Calculated properties

With ωB97X-D3(BJ), we obtain for the pre-reaction complex for the gas-phase abstraction reaction Ga(C₂H₅)₃ + CF₃ → Ga(C₂H₄)(C₂H₅)₂ + CHF₃ (doublet spin state) an entropy relative to the separated reactants at 298 K and 1 bar of -145.7 J/(mol K), a bond length d_Ga–C of the additional bond between the two reacting species of 2.66 Å, a Mayer bond index of the additional Ga–C bond joining the two reactants of 0.14, a sum of Hirshfeld charges on the atoms of the first reactant of -0.14 e and a total spin population on the atoms of the first reactant of 0.13. Calculations on the reactant complex of the gas-phase ligand exchange Mo((CH3)3CN)2Cl2 + SiH3N(CH3)2 → Mo((CH3)3CN)2(N(CH3)2)Cl + SiH3Cl (multiplicity = 1) with ωB97X-D3(BJ) yield an entropy relative to the separated reactants at 298 K and 1 bar of -212.7 J/(mol K) and a sum of Hirshfeld charges on the atoms of the first reactant of -0.06 e. With ωB97X-D3(BJ), we obtain for the reactant adduct in the vapor-phase protolysis step Sn(CH₃)F₃ + HF → SnF₄ + CH₄ (multiplicity = 1) an entropy relative to the separated reactants at 298 K and 1 bar of -112.2 J/(mol K) and a sum of Hirshfeld charges on the atoms of the first reactant of -0.01 e. With ωB97X-D3(BJ), we obtain for the reactant complex (RC) for Al(CH₃)₂Cl + (CH₃)₂NNH₂ → Al(CH₃N(CH₃)NH)(CH₃)Cl + CH₄ (protolysis, gas phase) (multiplicity = 1) an entropy relative to the separated reactants at 298 K and 1 bar of -188.3 J/(mol K) and a sum of Hirshfeld charges on the atoms of the first reactant of -0.32 e.